First-principles data

1. α-quartz silica, B-for-Si substitution next to a F-for-O substitution (BSi–FO), q = 0, point group C1: RPBE at r²SCAN's lattice mean distance from B to 3 O neighbours (for the defect's B) 1.381 Å, bond length F-Si (at the defect) 1.598 Å